Within r2SCAN meta-GGA, Re substituting for Mo at the Σ5 (310)[001] symmetric tilt grain boundary in bcc Mo (0 K tensile test normal to the grain boundary with no lateral cell relaxation, one Re atom for every 0.31 nm² of boundary, 52-site bicrystal model measuring 5.2 Å in its narrowest direction with a boundary every 13 Å) (remark: not checked against measurements) is found to have an ideal tensile strength change vs. pristine GB of -10.2 %.

Within r2SCAN meta-GGA, interstitial O at the Σ5 (210)[001] symmetric tilt grain boundary in fcc Cu (0 K tensile test normal to the grain boundary with no lateral cell relaxation, one O atom for every 0.14 nm² of boundary, 30-site bicrystal model measuring 3.6 Å in its narrowest direction with a boundary every 12 Å) (remark: not checked against measurements; the boundary with O gave way in part first, so it may depend much on the loading steps) is found to have an ideal tensile strength change vs. pristine GB of -38.5 %.